Q: What does DFT-r2SCAN give for ReSTe (F-43m) (remark: without LO-TO splitting)?
A: The top zone-centre optical mode is 449 cm⁻¹.

Task: estimate the DFT-r2SCAN result for ordered Hf$_{0.5}$Zr$_{1.5}$Pd (No. 99) (remark: without LO-TO splitting).
Answer: top zone-centre optical mode 221 cm⁻¹

Q: What does rVV10 give for LiRhF$_{4}$ (No. 65) (remark: without LO-TO splitting)?
A: The top zone-centre optical mode is 542 cm⁻¹.

Task: estimate the DFT-r2SCAN result for MnAu5 (P-62m) (remark: without LO-TO splitting).
Answer: top zone-centre optical mode 160 cm⁻¹